Calculated properties

When Cs2LiScBr6 (space group R-3m) is calculated with r²SCAN+rVV10, the mean Bader charge (Cs) is 0.86 e, the mean Bader charge (Li) is 0.91 e, the mean Bader charge (Sc) is 1.92 e and the mean Bader charge (Br) is -0.76 e. When Ta7(P2O7)8 (space group P-1) is calculated with r2SCAN, the mean Bader charge (Ta) is 3.01 e, the mean Bader charge (P) is 3.90 e and the mean Bader charge (O) is -1.49 e.